We ran DFT (r2SCAN) on CuInGeS4 (I-4) and found that its E_f is -0.57 eV atom⁻¹. We ran SevenNet-l3i5 (machine-learned potential) on In5N2PAs2 (Cm) and found that its E_f is 0.01 eV atom⁻¹. We ran DFT (LDA) on TiW5Si4 (P4/mmm) (remark: doubtful: it includes the strain energy of another functional's geometry) and found that its E_f is 0.00 eV atom⁻¹. When LaYRu2Co2B4 (C222) is calculated with DFT (PBEsol), the E_f is -0.50 eV atom⁻¹. When Sc2SSeTe (P21/m) is calculated with rVV10, the E_f is -1.59 eV atom⁻¹. When GaAl2P2Sb (I-4m2) is calculated with rSCAN, the E_f is -0.45 eV atom⁻¹. When Ir2CdAl (P4/mmm) is calculated with RPA@PBEsol (remark: doubtful: it includes the strain energy of another functional's geometry), the E_f is -0.40 eV atom⁻¹. We ran DFT (PBEsol) on TiGeO4 (Cmmm) and found that its E_f is -2.45 eV atom⁻¹.